Computed values

Within rev-vdW-DF2, the (012) surface of Ni2Si (Pnma) (outer planes as cut: Ni/Ni/Ni/Ni at depths of 0.0/0.1/0.5/0.6 Å, axes: 5.0 × 3.7 × 7.0 Å) (remark: not checked against measurements) is found to have a surface energy per unit area (at mid-range chemical potentials) of 2.5 J/m2, a surface energy per unit area (Si-poor limit) of 2.4 J/m2 and a surface energy per unit area (Si-rich limit) of 2.7 J/m2.